Computed values

wurtzite AlN with Mg on 25% of the cation sites and Zr on 25% of the cation sites, with the dopants filling whole columns along c, stress-free, Al24Mg12Zr12N48 cell, single domain / hybrid DFT (HSE06) (remark: the same calculation in r2SCAN+rVV10 missed its lab check) / d33 piezoelectric coefficient: 23.4 pm/V / d31 piezoelectric coefficient: -8.2 pm/V / d15 piezoelectric coefficient: -2.0 pm/V / d33,f piezo coefficient of a clamped thin film (c-axis direction): 13.90 pm/V
W in place of one Ru atom 0.8 Å below the stepped Ru(10-15) surface / r²SCAN+rVV10 on rescaled rev-vdW-DF2 geometries (remark: the same calculation in rev-vdW-DF2 missed its lab check on pure metals) / formation energy of substitutional W on the Ru site (referenced to the elemental solids): -0.26 eV / segregation energy E$_{seg}$ with respect to the same type of site at a depth of 3.9 Å (negative if this site is favoured): 0.05 eV
Br⁻ formation from gas-phase WOBr$_{4}$⁻ by neutral loss of WOBr$_{3}$ / ωB97M-V//ωB97X-D3(BJ) (remark: not checked against measurements) / dissociation energy D_0: 2.67 eV
rutile TiO2 with 4 Ta for Ti and 1 Ti vacancy in 12 formula units, lowest arrangement found, stress-free, space group Pm, the ideal rutile cell's axes a ≤ b / PBEsol on r²SCAN+rVV10 geometries (remark: this method missed its lab check; the rutile cell can't hold a distortion that may lower it) / aa component of the electronic dielectric tensor: 6.49 / high-frequency relative permittivity ε$_{∞}$ in the b direction: 6.51 / c-axis electronic dielectric constant: 6.92
gas-phase ion-pair formation e⁻ + MgCl(NEt2) → MgCl⁻ + NEt2⁺ (rearranged) + e⁻ / ωB97M-V//ωB97X-D3(BJ) (remark: not checked against measurements) / thermodynamic threshold (T = 0 K): 6.53 eV
TiSi$_{2}$ (Strukturbericht C54), (011) twin boundary, Ti on Si site, substituting for Si 1.1 Å from the boundary plane, one antisite atom per 1.13 nm², with a the shortest axis and c the longest / DFT (r2SCAN) (remark: not checked against measurements) / solute segregation energy, referenced to a substitutional site in bulk TiSi$_{2}$ (negative values favour segregation): -0.08 eV
reaction CH$_{3}$N(CH$_{3}$)CHC(CH$_{3}$)O* → CH$_{3}$N(CH)CH$_{3}$* + CH$_{3}$CO* on Ni-terminated δ-Ni$_{2}$Si(100) (axes b < a < c) / harmonic transition-state theory on optB88-vdW//rev-vdW-DF2 (remark: the same calculation in rev-vdW-DF2 missed its lab check on barriers) / log10 k$_{f}$(200 °C) in s⁻¹: 1.0 / log10 k$_{f}$(300 °C) in s⁻¹: 3.4 / log10 k$_{f}$(400 °C) in s⁻¹: 5.2 / log10 of the reverse rate constant in s⁻¹ at 300 °C, per site at unit coverages: 4.9
a-InGaZnO (In:Ga:Zn = 1:1:2), O atom (bonded to 1 Ga and 3 Zn; 2.88 Å from the defect) at an O vacancy holding one H (charge -1; as H on metal; the missing O was bonded to 1 In and 2 Zn; nearest metals Zn at 1.9 Å, Zn at 2.3 Å, Zn at 2.9 Å, In at 2.9 Å and Zn at 3.3 Å) / LAK on r²SCAN geometries (remark: such values missed their lab check; a learned potential made the glass; it may ionize in a larger cell; metals trap two of the electrons, and in HSE06 such forms are almost never as stable as charge +1; includes a lasting rearrangement of the glass) / C_Q (e²qQ/h) of ¹⁷O: -2.37 MHz
InAs (F-43m), slip by 1/2[1-10] on (111), in the shuffle set, with 2×10²⁰ free electrons per cm³ / LDA on r²SCAN geometries (remark: not checked against measurements) / γ$_{us}$ (normal relaxation only): 752 mJ/m²
TiCl$_{4}$ on the (101) face of fluorinated anatase TiO$_{2}$ with 5.2 terminal F and 5.2 bridging F per nm², undissociated, 0.86 molecules/nm² / HSE06-D3//r²SCAN+rVV10 (remark: not checked against measurements) / electronic adsorption energy ΔE$_{ads}$, exothermic negative: -0.55 eV
the reaction Ni(CH2CHCH2)2* → Ni(CH2CHCH2)* + CH2CHCH2* on Ni/Si-terminated NiSi(111) / rev-vdW-DF2 / nickel-carbon distance in the activated complex (bond being broken): 2.45 angstrom / rigid-slab imaginary frequency at the first-order saddle point, given as a positive number: 201 cm⁻¹ / total net Bader charge of the adsorbed species in the TS geometry: -1.58 e / ΔZPE‡ (forward): -0.06 eV
CH$_{2}$CHCHC* → CHCHCHC* + H* on the Al-terminated RuAl(100) surface / optB88-vdW//rev-vdW-DF2 (remark: not checked against measurements) / energy of reaction with all species adsorbed separately: 0.47 eV